Simulation summary

Al3O3N glass, reaction Al-N + H2 → Al-H + H-N of one molecule with one Al-N bond, at one 1.93 Å bond picked for a low product, with the attacked Al bonded to 2 O and 2 N, and the leaving N to 4 Al at angles of 100°, 107° and 107° to the bond, with the molecule beside it, before it reacts | r2SCAN+rVV10 (remark: a learned potential made the glass; other bonds change too) | distance between the attacked Al and the leaving N: 1.97 angstrom | Al–H attack distance (target atom to the attacking atom of the molecule): 2.73 angstrom | H–H separation between the attacking and transferring atoms of the molecule: 0.76 angstrom | separation between the departing nitrogen and the hydrogen being transferred: 2.36 angstrom